Simulation summary

## Ta2Ga (space group I4/mcm)
r²SCAN results
real permittivity ε′ at 633 nm: 8.1
imaginary dielectric function ε_2(633 nm): 24

## KBi2Cl8 (space group Cmmm)
r2SCAN+rVV10 results
real permittivity ε′ at 633 nm: 3.7
imaginary dielectric function ε_2(633 nm): 0.14

## SrPd9Sb2 (space group I41/amd)
r²SCAN results
real permittivity ε′ at 633 nm: -5.7
imaginary dielectric function ε_2(633 nm): 19

## La4Al13 (space group C2/m)
r²SCAN results
real permittivity ε′ at 633 nm: -7.0
imaginary dielectric function ε_2(633 nm): 29

## BiTeO4 (space group C2/c)
r²SCAN results
real permittivity ε′ at 633 nm: 4.2
imaginary dielectric function ε_2(633 nm): 0.69

## Pt2Ag5Au5 (space group C2/m)
r²SCAN results
real permittivity ε′ at 633 nm: -9.3
imaginary dielectric function ε_2(633 nm): 13

## TiCuB (space group Cmcm)
r²SCAN results
real permittivity ε′ at 633 nm: 7.5
imaginary dielectric function ε_2(633 nm): 20

## LaY2PdPt2Sn3 (space group Amm2)
r²SCAN results
real permittivity ε′ at 633 nm: -0.81
imaginary dielectric function ε_2(633 nm): 23